Calculated properties

TaSn3Se8 (P-3m1) / r²SCAN+D3(BJ) / density: 6.409 g/cm³ / mean distance to the nearest neighbour: 2.679 Å / lattice constant a: 3.745 Å / lattice constant c: 24.94 Å / mean distance from the Se site to its 3 nearest neighbours: 2.679 Å